InAsS₃ (Cmc2₁) by HSE06 + SOC -> S_undoped(900 K) with DOS scattering -690 μV K⁻¹
IrS₂ (Pnma) by r2SCAN -> ε∞ 14.8, ionic dielectric constant 1.45, real part of the refractive index 3.84, n_max − n_min 0.450, sub-bandgap reflectance 0.345, electronic part of the polarisability (αel) 9.90 Å³ per formula unit
BaCu(SeO₃)₂ (P2₁/c) by r2SCAN and HSE06 -> highest LO frequency of the IR-active modes 851 1/cm
melilite-type Na₂ZnV₂O₇, p-type conduction by HSE06 + SOC -> Seebeck coefficient α for a doping density of 1e+18/cm³ at 600 K 760 μV K⁻¹, Seebeck coefficient α for a doping density of 1e+19/cm³ at 600 K 562 μV K⁻¹, Seebeck coefficient α for a doping density of 1e+20/cm³ at 600 K 364 μV K⁻¹, Seebeck coefficient α for a doping density of 1e+21/cm³ at 600 K 171 μV K⁻¹
NaGaCl4 (P212121) by r2SCAN+rVV10 and r2SCAN (remark: signs depend on the cell's orientation) -> piezoelectric charge coefficient d14 -1.0 pC/N, piezoelectric charge coefficient d25 3.7 pC/N, piezoelectric charge coefficient d36 15.1 pC/N
antifluorite Rb2O (Fm-3m), electrons by HSE06 + SOC -> Seebeck coefficient α for a doping density of 1e+18/cm³ at 300 K -366 μV K⁻¹, Seebeck coefficient α for a doping density of 1e+19/cm³ at 300 K -179 μV K⁻¹, Seebeck coefficient α for a doping density of 1e+20/cm³ at 300 K -52 μV K⁻¹
LiMoS₂ (P1̄), CB electrons by HSE06 + SOC -> Seebeck coefficient α for a doping density of 1e+18/cm³ at 600 K -709 μV K⁻¹, Seebeck coefficient α for a doping density of 1e+19/cm³ at 600 K -511 μV K⁻¹, Seebeck coefficient α for a doping density of 1e+20/cm³ at 600 K -315 μV K⁻¹, Seebeck coefficient α for a doping density of 1e+21/cm³ at 600 K -134 μV K⁻¹
Mg₂Co₃O₈ (P6₃mc), at a temperature of 600 K by r2SCAN+U -> phonon frequency below which 50% of the heat is carried for a grain size of 100 nm 115 1/cm, phonon frequency below which 90% of the heat is carried for a grain size of 100 nm 226 1/cm